Simulation summary

Task: estimate the HISS result for the (112̄0) facet of trigonal SnAlBaH [P3m1] (6.9 Å slab).
Answer: ionization energy 4.14 eV

Q: What does hybrid DFT (HSE06) give for the (100) facet of tetragonal Ca₂SrBaSb₂O [I4mm] (4.8 Å slab)?
A: The ionization energy is 2.62 eV.